First-principles data

* trigonal InBN₂ (P3m1): DFT-PBE theoretical lowest direct band-gap energy E_dir 0.768 eV